r2SCAN meta-GGA run on rhombohedral BaZnGa2 [R-3m, no. 166] finished: real part of the dielectric function at 633 nm = -0.35, ε2 at 633 nm = 13
r2SCAN meta-GGA run on tetragonal Ni15Zn4Ge [P4/mmm, no. 123] finished: ωp = 3.89 eV, Fermi velocity vF (rms) = 3.20 ×10⁵ m/s, ρ0 × λ = 12.2 ×10⁻¹⁶ Ω m², ħω_p,min = 3.32 eV, largest intraband plasma frequency = 4.14 eV, ρ × λ (best axis) = 10.7 ×10⁻¹⁶ Ω m²
r2SCAN meta-GGA run on tetragonal RbK2OsO4 [I-4m2, no. 119] finished: spacing between the uppermost valence band and the next one of like spin = 1.60 eV
r2SCAN meta-GGA run on hexagonal Sc3Pd2In3 [P-62m, no. 189] finished: bare conduction-electron plasma energy Ep = 3.91 eV, lowest unscreened intraband plasma energy over electric-field directions = 2.96 eV, lowest plasmon excitation energy = 12.28 eV, Q_LSP (−ε′/ε″) at 633 nm = 0.29, solar absorptivity of the opaque material = 39 %, daylight transmission at 10 nm thickness = 28 %
r2SCAN+rVV10 run on orthorhombic Cs5NbS4F2 [Amm2, no. 38] finished: mean Cs Bader volume = 38.6 Å3, mean Nb Bader volume = 14.8 Å3, mean S Bader volume = 39.8 Å3, mean F Bader volume = 18.9 Å3
r2SCAN meta-GGA run on orthorhombic Rb2LaNb2O7 [Cmcm, no. 63] finished: reflectance at a wavelength of 450 nm = 11 %, reflectance at a wavelength of 550 nm = 8 %, reflectance at a wavelength of 633 nm = 6 %, reflectance at a wavelength of 650 nm = 6 %
r2SCAN+rVV10 run on Y2Te3 [P-1] finished: computed minimum direct band gap with spin-orbit coupling = 1.42 eV
r2SCAN meta-GGA run on monoclinic K3Rh(C2O4)2Cl2·4H2O [C2/m, no. 12] finished: E_hull = 53 meV per atom, cohesive energy (E_coh) = 4.44 eV per atom, ρ = 2.35 g/cm3
HSE06 hybrid DFT run on tetragonal Ca2FeSbO6 [I4/m, no. 87] finished: computed VBM–CBM gap = 3.54 eV
r2SCAN+U run on trigonal TlSrPuBr6 [P-31c, no. 163] finished: NN Pu–Br separation = 2.89 Å, NN Sr–Br separation = 3.05 Å, NN Tl–Br separation = 3.35 Å
r2SCAN meta-GGA run on tetragonal YNiRu2B [P4/mmm, no. 123] finished: compression modulus = 190 GPa
r2SCAN shifted to the HSE06 gap run on orthorhombic CsLiCdP2O7 [Pmc21, no. 26] finished: index of refraction along a at a wavelength of 589 nm = 1.61, refractive index n along [010] at λ = 589 nm = 1.62, refractive index along the c axis at 589 nm = 1.62
HSE06 hybrid DFT run on hexagonal AuTaS2 [P-6m2, no. 187] finished: computed fundamental gap including spin–orbit effects = 0.00 eV
r2SCAN+rVV10 run on monoclinic Sr2MgBr6 [P21/c, no. 14] finished: electron density-of-states effective mass = 0.31 m_e, 300 K effective density of conduction-band states NC = 4.3e+18 cm^-3, gap to the next-higher conduction band = 0.75 eV, hole effective mass mh* = 1.8 m_e, hole density-of-states effective mass = 2.1 m_e, effective valence band density of states (300 K) = 7.4e+19 cm^-3
r2SCAN meta-GGA run on YSc2MgIn4 [R-3m] finished: N(EF) = 0.56 per eV per atom
r2SCAN meta-GGA run on spinel MgCr2O4 finished: mean atomic spin moment of chromium including its induced spin density = 2.93 μ_B
r2SCAN+rVV10 run on orthorhombic Cs2NpTe3 [Cmcm, no. 63] finished: heat of formation = -1.20 eV per atom
r2SCAN+rVV10 run on tetragonal La7Bi3N2 [I4/mmm, no. 139] finished: resistivity–mean free path product along the worst axis = 96.3 ×10⁻¹⁶ Ω m²
r2SCAN meta-GGA run on monoclinic Ca8InGa2 [C2/m, no. 12] finished: magnetic moment per atom = 0.07 μ_B/atom
r2SCAN meta-GGA run on tetragonal Sc3Ag2Ga [P4/mmm, no. 123] (remark: metallic, and in good metals electrons carry most of the heat) finished: bulk-to-shear modulus ratio = 2.31, longitudinal sound velocity = 4.83 km/s, transverse sound velocity = 2.53 km/s, vm = 2.83 km/s, T_Debye = 313 K, κL,min = 0.76 W m⁻¹ K⁻¹
r2SCAN meta-GGA run on Ca2Pd3Sb4 [I4/mmm] finished: mean Ca Bader volume = 14.7 Å3, mean Pd Bader volume = 22.0 Å3, mean Sb Bader volume = 29.0 Å3
r2SCAN meta-GGA run on tetragonal Hf2ZrPd3 [P4/mmm, no. 123] finished: Hf 5d orbital occupancy per atom = 2.9, centre of gravity of the occupied Hf 5d states with respect to the Fermi energy = -2.96 eV, Zr 4d orbital occupancy per atom = 2.9, centre of gravity of the occupied Zr 4d states with respect to the Fermi energy = -1.91 eV, Pd 4d orbital occupancy per atom = 9.2, centre of gravity of the occupied Pd 4d states with respect to the Fermi energy = -4.01 eV
r2SCAN meta-GGA run on tetragonal MoPt3 [I4/mmm, no. 139] finished: saturation magnetisation μ_0M_s = 0.096 T, spin polarization at EF = 1 %
r2SCAN meta-GGA run on orthorhombic La2Al3Si4 [Cmce, no. 64] finished: L* value = 82, color coordinate a* = 1, CIE 1976 b* coordinate = 0.00, CIELAB chroma C* = 1
r2SCAN meta-GGA run on triclinic PbYb2AlF9 [P-1, no. 2] finished: Fermi-level DOS including spin-orbit effects = 1.02 per eV per atom
r2SCAN+U run on triclinic Hf2MoO6 [P-1, no. 2] finished: elastic shear modulus = 115 GPa, Young's modulus = 297 GPa, negative ratio of transverse to axial strain = 0.29, ρ = 9.06 g/cm3, bulk modulus of elasticity = 235 GPa, universal elastic anisotropy (AU) = 0.83
r2SCAN+U run on tetragonal Rb2FeF5 [P4/mmm, no. 123] finished: NN Fe–F separation = 1.92 Å, NN Rb–F separation = 2.97 Å
r2SCAN meta-GGA run on tetragonal HfCrRh14 [P4/mmm, no. 123] finished: N(EF) = 1.06 per eV per atom
r2SCAN meta-GGA run on cubic BiPtSe [P213, no. 198] finished: reflectance at a wavelength of 450 nm = 48 %, reflectance at a wavelength of 550 nm = 51 %, reflectance at a wavelength of 633 nm = 49 %, reflectance at a wavelength of 650 nm = 49 %
r2SCAN meta-GGA run on orthorhombic Sc12Co5Sn [Immm, no. 71] finished: Sn 5p orbital occupancy per atom = 3.6, centre of gravity of the occupied Sn 5p states with respect to the Fermi energy = -2.40 eV
r2SCAN meta-GGA run on monoclinic Rb3Nd2SmO6 [C2/m, no. 12] finished: electron density-of-states effective mass = 1.3 m_e, 300 K effective density of conduction-band states NC = 3.9e+19 cm^-3, gap to the next-higher conduction band = 0.74 eV, hole effective mass mh* = 3.0 m_e, hole density-of-states effective mass = 9.2 m_e, effective valence band density of states (300 K) = 7e+20 cm^-3
r2SCAN+rVV10 run on monoclinic Li3InBr6 [C2/c, no. 15] finished: principal component of the electric field gradient at the indium site = 3.62 ×10²¹ V/m², asymmetry parameter of the electric field gradient at In = 0.18, In quadrupolar coupling magnitude = 67.6 MHz, highest NQR transition frequency for In = 11.2 MHz